MnBi2Te4 (R-3m), isolated sheet, N = 2 layers / r2SCAN+rVV10 (remark: not the ground state) / electron affinity: 3.98 eV
BiSbSeTe2 (R3m), isolated sheet, N = 2 layers / r2SCAN+D4 (remark: doubtful) / electron affinity: 4.32 eV
PbSe, sheet / DFT-LDA (remark: doubtful) / electron affinity: 4.82 eV
PbSn4Se5 (110) surface (I4/mmm), thickness t = 9.0 Å / DFT (PBE) / electron affinity: 3.82 eV
SiGe5 (100) surface (I-4m2), slab thickness 8.0 Å, H-passivated / DFT (r2SCAN) / electron affinity: 3.16 eV
Sn3Ge3SeS2Te3 (010) surface (Cm), thickness t = 12.4 Å / DFT (PBEsol) / electron affinity: 4.06 eV
NaO3Br (001) surface (P2_13), thickness t = 6.7 Å / DFT (r2SCAN) (remark: doubtful) / electron affinity: 2.04 eV
BaGeF6 (11-20) surface (R-3m), thickness t = 3.7 Å / PBE+D3 / electron affinity: 3.01 eV
SiGe (R-3m), (0001) surface, 19.2 Å film, hydrogen-capped / DFT-LDA / electron affinity: 3.92 eV
Ag2O, (111) thin film, roughly 8 angstroms thick / SCAN / electron affinity: 4.36 eV
CdGeBr6, isolated sheet / HSEsol / electron affinity: 5.18 eV
zircon-type HfSiO4 (110) surface, thickness t = 7.0 Å / PW91 / electron affinity: 3.59 eV
TaVO5 (010) surface (P2_1/m), thickness t = 3.7 Å / r2SCAN+rVV10 / electron affinity: 4.94 eV
Ba2HF3 (11-20) surface (R3m), thickness t = 4.4 Å / DFT (PBEsol) / electron affinity: 0.77 eV
CaGa2P2 (11-20) surface (P6_3/mmc), thickness t = 7.7 Å / DFT (PBE) / electron affinity: 3.57 eV
InGa2AlP4 (010) surface (Cm), thickness t = 7.8 Å / DFT (r2SCAN) / electron affinity: 3.72 eV